DFT results

r2SCAN+rVV10 gives an Y adatom on Ru(0001) a d_min(adatom–Ru) at the lowest-energy adsorption site of 2.69 Å, a height above the topmost atom of the clean surface at the most stable adsorption site of 2.15 Å, a Bader charge q in the most favorable site of 1.42 e, an abs(ms) of the adatom from Hirshfeld partitioning, lowest-energy adsorption site of 0.00 μ_B and a ΔE_hcp-fcc of -0.192 eV.